First-principles data

| compound | space group | system | functional | Seebeck coefficient at 600 K (doping 1e+18 per cm³) [μV/K] | Seebeck coefficient at 600 K (doping 1e+19 per cm³) [μV/K] | Seebeck coefficient at 600 K (doping 1e+20 per cm³) [μV/K] | Seebeck coefficient at 600 K (doping 1e+21 per cm³) [μV/K] |
|---|---|---|---|---|---|---|---|
| SiP2Se6 | R3 | electrons | HSE06 + SOC | -417 | -228 | -99 | -96 |